1. a shorted capacitor of polar (Pca21) HfO2 (001) between W(110) electrodes, 8 cation planes thick, bcc W strained to fit the film, abrupt single-domain model, polarization counted from cubic fluorite, with 1/2 N added for each outermost cation at its top interface, polarized away from the top interface: TASK on r²SCAN+rVV10 geometries (remark: the same calculation in HSE06 missed its lab check) conduction-band offset from the electrode Fermi level (P away from the interface) 2.48 eV, electron SBH at the interface on the head side of the polarization vector 2.86 eV, hole SBH at the interface on the tail side of the polarization vector 3.38 eV, hole barrier height for polarization directed toward the interface 2.99 eV
2. O/H-Ge(111) (one H atop every surface Ge, 0.8 O per nm²), reaction 1/2 O2(g) → O(surface), 1.25 nm² cell: HSE06//r²SCAN+rVV10 (remark: r2SCAN+rVV10 missed its lab check on metals) cumulative average reaction energy up to this coverage, starting from zero -2.45 eV
3. (111)-oriented bixbyite Y2O3 hydroxylated to 3.1 bridging OH per nm² and then covered with 2.1 adsorbed HCl per nm², reaction HCl(g) → HCl(surface, split or whole), 1.94 nm² cell: HSE06//r²SCAN+rVV10 (remark: not checked against measurements; a rebuilt layer, which a real surface needn't reach) cumulative average reaction energy up to this coverage, starting from zero -2.27 eV, average reaction energy from 1.0 per nm² to this coverage -2.10 eV
4. initially bare α-quartz SiO2(0001), closed by siloxane bridges, then modified (added HF: 4.9 per nm²), recoil ejection of SiF2 from the surface, kick along the outward normal to the group SiF2 as a whole, which has 2 Si-O bonds to the surface and whose Si lies 1.34 Å below the highest atom, 1.44 nm² cell at 0 K: r²SCAN+rVV10 on r²SCAN geometries (remark: not checked against measurements) energy required to fully detach neutral SiF2 without re-optimisation of either fragment 10.75 eV
5. initially unpassivated niobium (110) surface with bromine adsorbed to an areal density of 3.3 atoms/nm², 0.92 nm² cell: r²SCAN+rVV10 number of cleaved back bonds in the supercell 0
6. MgZnO2 in space group Pmc2₁ with 3.12% Ge substitution on the Mg sublattice, 6.6×10²⁰ cm⁻³, ordered alloy, periodic array of neutral dopants, at the undoped r2SCAN lattice, no spin-orbit coupling: r²SCAN (remark: not checked against measurements; one dopant per cell can't show mixed charge states) number of itinerant carriers in the host bands per dopant 0.00
7. CH3CH2CHCH2 adsorbed on Ir(100): detailed balance with unit sticking on r²SCAN+rVV10//rev-vdW-DF2 (remark: the same calculation in rev-vdW-DF2 missed its lab check on binding energies) log10 of the thermal desorption rate constant k_des in s⁻¹ at 200 °C -4.0, log10 of the thermal desorption rate constant k_des in s⁻¹ at 300 °C -0.3, log10 of the thermal desorption rate constant k_des in s⁻¹ at 400 °C 2.4
8. amorphous oxide with a metal composition of In:Ga:Zn = 3:2:1, In atom (bonded to 6 O at 2.15 to 2.29 Å), defect-free, quenched sample 7: r²SCAN (remark: such values missed their lab check, which had only other elements; a learned potential made the glass) indium-115 quadrupolar coupling C_Q -70 MHz, EFG asymmetry parameter η 0.68
9. fluorinated wurtzite-phase ZnO(10-10) carrying 11.9 F/nm², surface Zn atom (bonded to 3 O, and to Cl of the adsorbate; 2.6 Å below the adsorbate-free surface's top heavy atom) beside reacted TiCl4 (split into Cl3Ti (on F, O and Zn) and Cl (on Zn)), coverage 0.75 per nm²: HSE06 ΔSCF on r²SCAN+rVV10 geometries (remark: its lab check passed, but had no case like this; the surface is metastable, as it has a lower form; its calibration, in a metal, may not carry over; other products may be lower) Zn 2p3/2 core-level binding energy (CLBE, from the surface's pre-adsorption vacuum level, aligned to one measured peak) 1028.37 eV
10. clean AlAs(001)-c(4×4)β surface, reaction Sb2(g) → Sb2* (adsorption of a growth species), 1.28 nm² cell: HSE06-D3(BJ)//r²SCAN+rVV10 (remark: not checked against measurements; a bond of the slab itself opens; includes a rearrangement of the surface) adsorption energy (negative = exothermic) -2.56 eV
11. orthorhombic Hf0.5Zr0.5O2 MIM structure with W(001) electrodes, interstitial H (1.5 Å into the orthorhombic Hf0.5Zr0.5O2 from the electrode's outer plane that the polarization points away from; nearest its centre are H at 0.0 Å, W at 1.8 Å and Zr at 2.1 Å) in a stack: PBEsol on r²SCAN geometries (remark: atoms' shifts narrowly missed their lab check; one small model of the interface) defect-induced W 4f core-level binding-energy shift without final-state effects, for an individual atom 1.8 Å from the defect centre 0.01 eV, defect-induced Zr 3d core-level binding-energy shift without final-state effects, for an individual atom 2.1 Å from the defect centre 0.16 eV, defect-induced Zr 3d core-level binding-energy shift without final-state effects, for an individual atom 2.3 Å from the defect centre 0.12 eV, defect-induced O 1s core-level binding-energy shift without final-state effects, for an individual atom 2.4 Å from the defect centre -0.02 eV, defect-induced O 1s core-level binding-energy shift without final-state effects, for an individual atom 2.5 Å from the defect centre -0.05 eV, defect-induced O 1s core-level binding-energy shift without final-state effects, for an individual atom 2.8 Å from the defect centre -0.02 eV
12. rock-salt PbSe, interstitial potassium, with the pure elements as reservoirs: rev-vdW-DF2 with HSE06 band edges (remark: a lower state may be missing; the guest may have taken a host atom's site; not checked against measurements) defect formation enthalpy with the Fermi energy at midgap 0.79 eV, equilibrium charge state for a mid-gap Fermi level 1 e
13. half-monolayer (2×1) phase of O in triply coordinated sites on W(110), C atom (in C2H5Zn; bonded to 2 H, C and Zn) of the adsorbed product of the step ZnEt2 → ZnEt* + Et*, coverage 0.88 per nm²: r²SCAN on r²SCAN+rVV10 geometries (remark: the product may have lower forms) atoms-in-molecules (AIM) charge on C in the ground state -0.31 e, atoms-in-molecules (AIM) charge on C with the core vacancy present and its charge counted -1.12 e, number of electrons gained by the adsorbate on core-hole formation from Bader analysis, which overestimates the charge transfer 0.63
14. Zn,W-codoped polar orthorhombic Hf0.5Zr0.5O2 (Pca2₁) with 6.25% Zn and 6.25% W on the cation sites, stress-free, one quasi-random Hf14Zr14Zn2W2O64 cell: r²SCAN+rVV10 average Bader charge per Zn atom 1.41 e, average Bader charge per Hf atom 2.73 e, average Bader charge per Zr atom 2.69 e, average Bader charge per W atom 3.14 e, average Bader charge per O atom -1.33 e
15. [Ga(C3H4N2)2(OH)(H2O)3]²⁺(aq), octahedral, singlet, ligand bound by 2 ring N, protonated at ring N ×2; ligand, in any protonation state: imidazole: ωB97M-V/SMD//B3LYP-D4 with no outer waters lowest Wiberg bond order from Ga to the ligand's ring N 0.46, highest Wiberg bond order from Ga to the ligand's ring N 0.47, WBO(Ga–OH) 0.65, minimum Ga–water Wiberg bond order 0.31, largest Ga–water Wiberg bond order 0.33
16. amorphous oxide with a metal composition of In:Ga:Zn = 2:1:3, O atom (bonded to 1 In and 2 Ga; 3.34 Å from the defect) at an O vacancy holding one H (charge -1; as H on metal; the missing O was bonded to 3 In; nearest metals In at 2.1 Å, In at 2.6 Å, In at 2.6 Å, Ga at 2.6 Å and Ga at 3.1 Å): r²SCAN (remark: not checked against measurements; a learned potential made the glass; the structure isn't a minimum in HSE06; it may ionize in a larger cell; metals trap two of the electrons, and in HSE06 such forms are almost never as stable as charge +1; without the cell's charged background, about 0.2 eV higher per unit of positive charge; with the core hole its sign may differ) O 1s binding energy shift in the initial-state approximation, relative to the O mean in the pristine film -0.17 eV, change in the atom's initial-state O 1s binding energy on introducing the defect -0.06 eV
17. amorphous indium-zinc oxide (5:1 In:Zn), Zn atom (bonded to 5 O; to 4 O without the defect; 2.72 Å from the defect) at an O vacancy holding two H (charge 0; as two H on metals; the missing O was bonded to 2 In and 1 Zn; nearest metals Zn at 2.0 Å, In at 2.2 Å, In at 2.5 Å, Zn at 2.7 Å and In at 3.5 Å): r²SCAN (remark: not checked against measurements; a learned potential made the glass; includes a lasting rearrangement of the glass; with the core hole its sign may differ) Zn 1s binding energy shift in the initial-state approximation, relative to the Zn mean in the pristine film -0.04 eV, change in the atom's initial-state Zn 1s binding energy on introducing the defect 0.07 eV
18. BCl3 on GaN(0001) with Cl:top-Ga = 3:4, coverage 0.95 per nm², intact: r²SCAN+rVV10 (remark: distant slab atoms move, so it may depend on the cell's size; the slab has an unscreened polarization field) adsorption-induced deformation energy of the surface 0.00 eV, distortion energy of the adsorbate, E_dist,ads 0.00 eV, adsorbate-surface interaction energy E_int at the adsorbed geometry -0.31 eV, nonlocal correlation contribution to the adsorption energy (dispersion) -0.23 eV, ΔZPE_ads 0.01 eV, maximum adsorbate vibrational wavenumber (harmonic approximation) 945 1/cm
19. gas-phase pre-insertion complex of AlH(CH3)2 and SiHCl leading to Al(SiH2Cl)(CH3)2, singlet: ωB97X-D3(BJ) r_Al–H (bond cleaved in the reaction) 1.57 angstrom, Al-H MBO (bond broken on reaction) 0.96, Al–Si distance (bond formed in the reaction) 2.62 angstrom, aluminum-silicon bond order from Mayer analysis for the bond that the reaction forms 0.34, Si–H distance (bond formed in the reaction) 3.59 angstrom, silicon-hydrogen bond order from Mayer analysis for the bond that the reaction forms 0.00
20. gas-phase formation of Pt(CH3O)2(CO)2 and HCl from Pt(CH3O)Cl(CO)2 and CH3OH by protonolysis: transition-state theory with Eckart tunneling on ωB97M-V//ωB97X-D3(BJ) (remark: this method missed its lab check on rates; a lower saddle may exist) log₁₀ of the rate coefficient in cm³ molecule⁻¹ s⁻¹ at 100 °C in the high-pressure limit -22.7, log₁₀ of the rate coefficient in cm³ molecule⁻¹ s⁻¹ at 200 °C in the high-pressure limit -20.9, log₁₀ of the rate coefficient in cm³ molecule⁻¹ s⁻¹ at 300 °C in the high-pressure limit -19.7, log₁₀ of the rate coefficient in cm³ molecule⁻¹ s⁻¹ at 400 °C in the high-pressure limit -19.0
21. a-Al2O3-coated a-In3GaZn2O8, O atom (bonded to 1 H at 0.97 Å and 2 Al at 1.79 to 1.85 Å; bonded to the added H; 3.8 Å into the amorphous Al2O3 from the interface) at an O vacancy with added H (charge +3; 4.7 Å into the amorphous Al2O3 from the interface) in a stack: PBEsol ΔSCF on HSE06 geometries (remark: atoms' shifts narrowly missed their lab check; one small model of the interface; includes a wider rearrangement of the stack; atoms move off their sites; the passivant doesn't stay bonded at the defect) oxygen 1s binding energy minus its average over the interior of the amorphous Al2O3 lacking the defect 2.27 eV, oxygen 1s chemical shift excluding final-state screening, referred to the average photoemission line inside the amorphous Al2O3 film without the defect 1.80 eV, ΔBE(O 1s), final-state component, w.r.t. avg. BE inside defect-free a-Al2O3 0.47 eV
22. the aqueous equilibrium [Y(C6H4O2)(H2O)6]⁺ + C6H4O2²⁻ ⇌ [Y(C6H4O2)2(H2O)4]⁻ + 2 H2O, ligand, in any protonation state: catecholate: PBE0-D3(BJ)/SMD//B3LYP-D4 with 12 explicit outer waters (remark: the same calculation in ωB97M-V/SMD missed its lab check; the method's mean absolute error on like measurements is 3.3 log units) log K for binding at 25 °C 7.7
23. gas-phase dissociation Te(OH)(OtBu) → Te(OtBu) + OH: PBE0-D3(BJ)//ωB97X-D3(BJ) (remark: not checked against measurements) bond dissociation energy at 0 K 2.77 eV
24. CdTe (space group F-43m), interstitial Cu at the Cd core of the 30° Shockley partial, Burgers vector 1/6⟨112⟩, line along ⟨110⟩, glide plane (111), core structure: glide set, unreconstructed, one defect per 18.5 Å of line: r²SCAN nearest-neighbor distance of Cu in bulk, q = +1 2.64 angstrom, net charge on the copper atom from Löwdin population analysis, for the bulk defect with total charge +1 0.50 e